First-principles data

crystal	space group	theory	result
LaZnSn	P6$_3$/mmc, #194	PBEsol	net magnetic moment 0.0 μB/atom
Sr3CaZrO6	R-3c	r2SCAN	calculated band gap 4.2 eV
Au$_2$ZrCl$_6$(001) slab	C2/m, #12	r2SCAN+rVV10	ionization energy 6.2 eV
K$_6$CuBiO$_2$	Cmmm, #65	r2SCAN+rVV10	net magnetic moment 0.0 μB/atom